Q: What does DFT (PBEsol) give for MnO2 (I4/m) (temperature: 300)?
A: The relative contribution of four-phonon processes to the scattering of heat-carrying modes at 300 K, from the Boltzmann transport equation with the PBEsol functional is 2.6 % and the thermal-conductivity-weighted median phonon mean free path Λ50 at 300 K (Boltzmann transport, PBEsol) is 154.4 nm.

Task: estimate the DFT (PBEsol) result for tetragonal ZnMnGa₄S₈ (P-4) (temperature: 300).
Answer: relative contribution of four-phonon processes to the scattering of heat-carrying modes at 300 K, from the Boltzmann transport equation with the PBEsol functional 9.0 % and thermal-conductivity-weighted median phonon mean free path Λ50 at 300 K (Boltzmann transport, PBEsol) 125.2 nm

Q: What does DFT (PBEsol) give for zincblende HgTe (temperature: 300)?
A: The relative contribution of four-phonon processes to the scattering of heat-carrying modes at 300 K, from the Boltzmann transport equation with the PBEsol functional is 65.0 % and the thermal-conductivity-weighted median phonon mean free path Λ50 at 300 K (Boltzmann transport, PBEsol) is 89.6 nm.

Task: estimate the DFT (PBEsol) result for YAG (Y₃Al₅O₁₂) (Ia-3d) (temperature: 300).
Answer: relative contribution of four-phonon processes to the scattering of heat-carrying modes at 300 K, from the Boltzmann transport equation with the PBEsol functional 2.5 %

Task: estimate the DFT (PBEsol) result for BaGa12O19 (P63mc) (temperature: 300).
Answer: relative contribution of four-phonon processes to the scattering of heat-carrying modes at 300 K, from the Boltzmann transport equation with the PBEsol functional 5.8 % and thermal-conductivity-weighted median phonon mean free path Λ50 at 300 K (Boltzmann transport, PBEsol) 39.0 nm

Q: What does DFT (PBEsol) give for orthorhombic MgHg₂Se₃ (Imm2) (temperature: 300)?
A: The relative contribution of four-phonon processes to the scattering of heat-carrying modes at 300 K, from the Boltzmann transport equation with the PBEsol functional is 36.0 % and the thermal-conductivity-weighted median phonon mean free path Λ50 at 300 K (Boltzmann transport, PBEsol) is 40.3 nm.

Q: What does DFT (PBEsol) give for orthorhombic BaHo₂NiO₅ (Immm) (temperature: 300)?
A: The relative contribution of four-phonon processes to the scattering of heat-carrying modes at 300 K, from the Boltzmann transport equation with the PBEsol functional is 12.9 % and the thermal-conductivity-weighted median phonon mean free path Λ50 at 300 K (Boltzmann transport, PBEsol) is 7.4 nm.

Q: What does DFT (PBEsol) give for BiZrRuO6 (P312) (temperature: 300)?
A: The relative contribution of four-phonon processes to the scattering of heat-carrying modes at 300 K, from the Boltzmann transport equation with the PBEsol functional is 10.4 % and the thermal-conductivity-weighted median phonon mean free path Λ50 at 300 K (Boltzmann transport, PBEsol) is 22.5 nm.